Compound & Symmetry & Functional & Result \\
\hline
K$_{2}$RbBN$_{2}$ & I4/mmm, #139 & r²SCAN & volume 20 Å³/atom \\
K2AcPu3O12 & C2/m & r2SCAN+U & volume 17 Å³/atom \\
monoclinic CsLiTlBr$_{3}$ & No. 11 & r2SCAN+rVV10 & band centre from the valence band top (filled shells, Br 4p) -1.58 eV \\
C2H7BaO8P & P21/c & r2SCAN+rVV10 & nearest neighbours (H–O) 0.98 Å; nearest neighbours (H–C) 1.10 Å; nearest neighbours (C–O) 1.25 Å; nearest neighbours (P–O) 1.50 Å; nearest neighbours (Ba–O) 2.69 Å \\
orthorhombic Ba$_{5}$SnBi$_{2}$ & No. 62 & r2SCAN+rVV10 & electron effective mass 0.75 m_e \\
tetragonal NaHF$_{2}$ & No. 140 & r²SCAN & nearest neighbours (H–F) 1.14 Å; nearest neighbours (Na–F) 2.42 Å \\
monoclinic Na$_{3}$WF$_{7}$ & No. 8 & r2SCAN+U & electron mass (at 7° from the normal to the bc plane) 5.3 m_e; electron mass (along b) 6.3 m_e; electron mass (at 7° from c) 14 m_e \\
monoclinic CuReO$_{3}$F$_{2}$ & No. 11 & r²SCAN & field gradient Vzz (Cu) -4.42 ×10²¹ V/m²; field gradient's asymmetry (Cu) 0.18; quadrupole coupling size (Cu) 23.5 MHz; highest NQR line (Cu) 11.8 MHz; field gradient Vzz (Re) 14.5 ×10²¹ V/m²; field gradient's asymmetry (Re) 0.59 \\
monoclinic YGaF$_{6}$ & No. 12 & r2SCAN+rVV10 & volume 13 Å³/atom \\
Ti3Ge & Cmcm & r²SCAN & plasma frequency 1.79 eV; rms Fermi velocity 2.11 ×10⁵ m/s; resistivity times mean free path 34.9 ×10⁻¹⁶ Ω m²; lowest plasma frequency 1.65 eV; highest plasma frequency 1.87 eV; resistivity times mean free path along best axis 31.5 ×10⁻¹⁶ Ω m² \\
Ba8NiPdAu2 & P2/m & r²SCAN & states at the Fermi level per eV per atom of its element (Ba 5d) 0.54; states at the Fermi level per eV per atom of its element (Ni 3d) 0.11; states at the Fermi level per eV per atom of its element (Pd 4d) 0.038; states at the Fermi level per eV per atom of its element (Au 5d) 0.017 \\
tetragonal Hf$_{3}$Zn$_{2}$Al & No. 123 & r²SCAN & volume 18 Å³/atom \\